When a (110)-oriented slab of Ru2CoCuAl4 (thickness ~8 Å, Ir replacing the outermost Al atoms) is calculated with LDA, the total magnetic moment per atom is 0.1 μB per atom. We ran HSE06 on CaNi2F6 (C2/m) and found that its total magnetic moment per atom is 0.4 μB per atom. We ran PBEsol on Y5Rh2O12 (C2/m) and found that its total magnetic moment per atom is 0.1 μB per atom. We ran vdW-DF-cx on a (010)-oriented slab of SrNiF4 (thickness ≈ 7 Å, indices referred to the ordered cell) (remark: not the ground state) and found that its total magnetic moment per atom is 0.3 μB per atom. When a (001) slab of Sr2FeO3 (Immm) (film 12.4 angstroms in thickness) is calculated with HISS, the total magnetic moment per atom is 0.7 μB per atom. We ran r2SCAN on a (0001) slab of Co3Ni3Cu (P63/m) (film 10.0 angstroms in thickness) and found that its total magnetic moment per atom is 1.1 μB per atom. When a (100) slab of SrMn2C2 (I4/mmm) (film 5.3 angstroms in thickness) is calculated with r2SCAN (remark: doubtful), the total magnetic moment per atom is 0.7 μB per atom. When Sb2CrS6 (C2/m) is calculated with HSE06, the total magnetic moment per atom is 0.3 μB per atom. We ran r2SCAN on a (100) slab of YMoO3 (Pnma) (film 8.8 angstroms in thickness) (remark: not the ground state) and found that its total magnetic moment per atom is 0.6 μB per atom. We ran PBEsol on a (100)-oriented slab of CaFe2SiP (roughly 8 angstroms thick) and found that its total magnetic moment per atom is 0.3 μB per atom. We ran r2SCAN on CeRuSiH (P4/nmm) and found that its total magnetic moment per atom is 0.2 μB per atom. When the (101) surface of VNi8 (I4/mmm) (9.4 Å film) is calculated with r2SCAN (remark: doubtful), the total magnetic moment per atom is 0.3 μB per atom. We ran r2SCAN on a (0001) slab of VAu3 (P63/mmc) (film 9.2 angstroms in thickness) (remark: not the ground state) and found that its total magnetic moment per atom is 0.8 μB per atom. When a (11-20) slab of Cr2RhN (R3m) (film 6.7 angstroms in thickness) is calculated with r2SCAN+rVV10, the total magnetic moment per atom is 1.4 μB per atom. When a (100)-oriented slab of PdNi4 (thickness ≈ 7 Å, indexed as {211} in the underlying cubic cell, Pt substituted for the outermost Ni) is calculated with WC, the total magnetic moment per atom is 0.5 μB per atom. When a 2D sheet of MnTa2F12 (P-1) (1L) is calculated with rVV10, the total magnetic moment per atom is 0.3 μB per atom. We ran PBEsol+SOC on the (100) surface of Mn3Ni (I4/mmm) (3.5 Å film) and found that its total magnetic moment per atom is 3.1 μB per atom. When a (001) slab of Ni5Al (Pmmn) (film 9.9 angstroms in thickness) is calculated with LDA, the total magnetic moment per atom is 0.2 μB per atom. We ran r2SCAN on a (111)-oriented slab of CoPt3 (thickness ~11 Å, Zn replacing the outermost Co atoms) and found that its total magnetic moment per atom is 0.5 μB per atom. When MnPdCoNi5 (Amm2) is calculated with r2SCAN, the total magnetic moment per atom is 1.2 μB per atom. When MnNi6Ga (P4/mmm) is calculated with r2SCAN, the total magnetic moment per atom is 0.8 μB per atom. We ran r2SCAN on a (100) slab of FeIr2Rh (I4/mmm) (film 7.6 angstroms in thickness) and found that its total magnetic moment per atom is 1.0 μB per atom. When Fe7Co (P4/mmm) is calculated with rSCAN, the total magnetic moment per atom is 2.5 μB per atom. When Ir2RhCo3 (P3m1) is calculated with PBEsol, the total magnetic moment per atom is 0.9 μB per atom. We ran PBEsol on a (11-20) slab of EuPdP (P63/mmc) (film 4.1 angstroms in thickness) and found that its total magnetic moment per atom is 2.1 μB per atom. We ran r2SCAN-L on NbVFe2 (P4/mmm) and found that its total magnetic moment per atom is 0.2 μB per atom. We ran EV93 on Mn5FeNi4 (P4/m) and found that its total magnetic moment per atom is 2.3 μB per atom. We ran HISS on a (110) slab of RuNbO4 (I41md) (film 7.2 angstroms in thickness) and found that its total magnetic moment per atom is 0.2 μB per atom. We ran r2SCAN on a (100) slab of Ti4VIr3 (I4/mmm) (film 8.7 angstroms in thickness) and found that its total magnetic moment per atom is 0.3 μB per atom. When ZrCrMo5P4 (Amm2) is calculated with v2-sregTM, the total magnetic moment per atom is 0.2 μB per atom. When MnFeAu8Zn6 (I4/mmm) is calculated with r2SCAN-L, the total magnetic moment per atom is 0.5 μB per atom. When the (010) surface of MgMnZn6 (Amm2) (8.3 Å film) is calculated with AM05, the total magnetic moment per atom is 0.3 μB per atom.